compound, symmetry, case, theory, result
orthorhombic Hg₂PbS₄Zn, "Pmm2, #25", -, optB88-vdW, formation energy -0.48 eV/atom
trigonal Be₄CdHgS₆, "P3m1, #156", -, PET-OMat-S (machine-learned potential), B_0 70 GPa
cubic CdH₆IrNa, "F-43m, #216", -, DFT (LDA), mean high-frequency relative permittivity 5.311; long-wavelength index of refraction (isotropic average) 2.305; optical birefringence (extraordinary minus ordinary) 0.000
tetragonal AlHg₃La, "I4mm, #107", -, MACE-MPA-0 (machine-learned potential), "single-crystal elastic constant C44 23.99 GPa; ν (Hill average) 0.376; speed of sound (longitudinal, polycrystalline) 2.836 km/s; transverse sound velocity v_t of the polycrystalline aggregate 1.263 km/s; Debye temperature (elastic) 145.8 K"
tetragonal BiCsF₄, "P4/mmm, #123", -, DFT (LDA), Voigt–Reuss–Hill shear modulus 27.69 GPa; VRH-averaged elastic modulus E 73.66 GPa; single-crystal elastic constant C11 122.6 GPa; single-crystal elastic constant C12 47.74 GPa; single-crystal elastic constant C13 46.97 GPa
Zn3CdTe4, Amm2, -, DFT-r2SCAN, atomic volume 31.8 Å3/atom
chalcostibite CuS₂Sb, -, uniaxial [100] strain of +1.5%, PET-MAD-S 1.6 (machine-learned potential), ΔE vs. the undeformed cell 1.349 meV per atom; uniaxial tensile stress (negative in compression) 1.375 GPa
rhombohedral HfSe₆SnZr, "R3, #146", -, rVV10, density of electronic states g(E) within roughly 0.4 eV on either side of the Fermi level 0.306 states/eV per atom; highest Gamma-point phonon wavenumber of the calculated cell 220.3 cm⁻¹; mixing energy relative to HfSn₂Se₆ and HfZr₂Se₆ in the R-3 structure 22.20 meV per atom